DFT results

DFT-HSE06 gives a Br dopant on a Se site (site 2 of 4) in Cd₃Zn₅Se₄Te₄ (space group R3m) (x_Br = 25%) (remark: doubtful: the moment doesn't fit the electron count, so bands are partly filled on this k-mesh) a theoretical energy gap between occupied and unoccupied states of 0.000 eV, a net spin magnetic moment per cell of 0.555 μ_B and a maximum site-projected spin moment of 0.159 μ_B.
DFT-r2SCAN gives Mo substituting for Nb (next to 2 As and 4 P) in TaNbAsP (space group P1) (1 in 12) a theoretical energy gap between occupied and unoccupied states of 0.000 eV.